Task: estimate the DFT-r2SCAN result for a Ga atom (neighbours O at 1.86, 1.90, 1.99, 2.11, 2.22 and 2.22 Å; nearest metal Ga at 2.89 Å; 5.14 Å from the defect) at an O vacancy holding one H (charge 0; as H on metal; the missing O was bonded to 3 Ga; nearest metals Ga at 2.0 Å, Ga at 2.0 Å, Ga at 2.1 Å, Ga at 3.2 Å and Ga at 3.4 Å) in amorphous Ga-Zn-O with Ga:Zn = 5:1 (remark: not checked against measurements; a learned potential made the glass; it may ionize in a larger cell; this method's Ga and In couplings were 30 to 70% too small in two measured radicals; the isotropic part lacks core polarization; this form is never the stable one in HSE06).
Answer: isotropic ⁶⁹Ga hyperfine coupling 205 MHz, principal ⁶⁹Ga hyperfine value (smallest in size) 201 MHz, principal ⁶⁹Ga hyperfine value (middle in size) 201 MHz and principal ⁶⁹Ga hyperfine value (largest in size) 212 MHz

Task: estimate the HSE06 on r²SCAN geometries result for a Ga atom (neighbours O at 1.85, 1.91, 1.96 and 2.14 Å; nearest metal Ga at 2.79 Å; 1.73 Å from the defect) with the most spin in its sphere at an O vacancy (charge +1; the missing O was bonded to 2 Ga and 1 Zn; nearest metals Ga at 1.7 Å, Zn at 2.3 Å, Ga at 3.1 Å, Ga at 3.3 Å and Ga at 3.4 Å) in amorphous Ga-Zn-O with Ga:Zn = 2:1 (remark: not checked against measurements; a learned potential made the glass; it may ionize in a larger cell; this method's Ga and In couplings were 30 to 70% too small in two measured radicals; the isotropic part lacks core polarization; this form is never the stable one in HSE06).
Answer: isotropic ⁶⁹Ga hyperfine coupling 3081 MHz, principal ⁶⁹Ga hyperfine value (smallest in size) 3017 MHz, principal ⁶⁹Ga hyperfine value (middle in size) 3018 MHz and principal ⁶⁹Ga hyperfine value (largest in size) 3209 MHz

Task: estimate the DFT-r2SCAN result for a Ga atom (neighbours O at 1.77, 1.87, 1.88 and 1.89 Å; nearest metal Ga at 2.79 Å; 7.16 Å from the defect) at an O vacancy holding one H (charge 0; as H on metal; the missing O was bonded to 3 Ga; nearest metals Ga at 2.0 Å, Ga at 2.1 Å, Ga at 2.1 Å, Ga at 3.0 Å and Ga at 3.2 Å) in Ga₂O₃ with an amorphous structure (remark: not checked against measurements; a learned potential made the glass; this method's Ga and In couplings were 30 to 70% too small in two measured radicals; the isotropic part lacks core polarization; this form is never the stable one in HSE06).
Answer: isotropic ⁶⁹Ga hyperfine coupling 43.0 MHz, principal ⁶⁹Ga hyperfine value (smallest in size) 41.2 MHz, principal ⁶⁹Ga hyperfine value (middle in size) 41.6 MHz and principal ⁶⁹Ga hyperfine value (largest in size) 46.3 MHz

Q: What does HSE06 on r²SCAN geometries give for the metal with the most spin at an O vacancy holding one H (charge 0; with one electron trapped on metals) in low-density a-InGaZnO₄ (ρ = 4.75 g/cm³) (remark: not checked against measurements; a learned potential made the glass; this method's Ga and In couplings were 30 to 70% too small in two measured radicals; the isotropic part lacks core polarization; such forms are almost never the stable ones; most sites may ionize in a larger cell)?
A: The isotropic ⁶⁹Ga hyperfine coupling (mean over 5 sites where that is Ga) is 2637 MHz, the isotropic ⁶⁹Ga hyperfine coupling (lowest of 5 sites where that is Ga) is 1786 MHz, the isotropic ⁶⁹Ga hyperfine coupling (highest of 5 sites where that is Ga) is 4413 MHz and the scatter (1σ) of the isotropic ⁶⁹Ga hyperfine coupling (over 5 sites where that is Ga) is 1057 MHz.